Calculated properties

GGA-PBEsol gives Ce-doped t-Hf0.5Zr0.5O2 (P42/nmc, 6.25% Ce on cation sites) (stress-free, one quasi-random Hf15Zr15Ce2O64 cell) (remark: the same calculation in r2SCAN+rVV10 missed its lab check) a total energy relative to the ferroelectric orthorhombic phase (Pca21) of 37.5 meV per formula unit. HSE06 on r2SCAN+rVV10 geometries gives Zn-doped antipolar orthorhombic Pbca Hf0.5Zr0.5O2 with 6.25% Zn on the cation sites and 3.12% charge-compensating O vacancies on the O sites (stress-free, one quasi-random Hf15Zr15Zn2O62 cell) (remark: not checked against measurements) a total energy relative to the ferroelectric orthorhombic phase (Pca21) of -3.1 meV per formula unit. HSE06 on r2SCAN+rVV10 geometries predicts that Lu-doped monoclinic ZrO2 (P21/c) with Lu on 6.25% of cation sites and charge-compensating vacancies on 1.56% of O sites (stress-free, one quasi-random Zr30Lu2O63 cell) (remark: not checked against measurements) has a total energy relative to the ferroelectric orthorhombic phase (Pca21) of -56.8 meV per formula unit. r2SCAN+rVV10 gives tetragonal (P42/nmc) HfO2 co-doped with Al on 6.25% and Y on 6.25% of the cation sites, with compensating vacancies on 3.12% of the O sites (stress-free, one quasi-random Hf28Al2Y2O62 cell) (remark: this method missed its lab check; the polar phase is strongly distorted; the tetragonal cell is distorted, and is tetragonal only on average) a total energy relative to the ferroelectric orthorhombic phase (Pca21) of -42.0 meV per formula unit. GGA-PBEsol predicts that HfO2 in the tetragonal P42/nmc phase with 9.38% anion-site N substitution and compensating vacancies on 4.69% of the O sites (stress-free, Hf32O55N6 cell) (remark: the same calculation in r2SCAN+rVV10 missed its lab check; the tetragonal cell has distorted in this method) has a total energy relative to the ferroelectric orthorhombic phase (Pca21) of -14.6 meV per formula unit. r²SCAN predicts that antipolar orthorhombic (Pbca) HfO2 with W on 6.25% of the cation sites and charge-compensating vacancies on 3.12% of the cation sites (stress-free, one quasi-random Hf29W2O64 cell) (remark: not checked against measurements) has a total energy relative to the ferroelectric orthorhombic phase (Pca21) of -8.0 meV per formula unit. HSE06 on r2SCAN+rVV10 geometries predicts that tetragonal (P42/nmc) HfO2 with Sc on 12.5% of the cation sites and F on 6.25% of the anion sites (stress-free, one quasi-random Hf28Sc4O60F4 cell) (remark: the same calculation in r2SCAN+rVV10 missed its lab check; the tetragonal cell is distorted, and is tetragonal only on average) has a total energy relative to the ferroelectric orthorhombic phase (Pca21) of 44.7 meV per formula unit. LDA predicts that monoclinic (P21/c) HfO2 where La and Al occupy 3.12% and 3.12% of the cation sites and compensating vacancies occupy 1.56% of the O sites (stress-free, one quasi-random Hf30LaAlO63 cell) (remark: not checked against measurements) has a total energy relative to the ferroelectric orthorhombic phase (Pca21) of -29.8 meV per formula unit.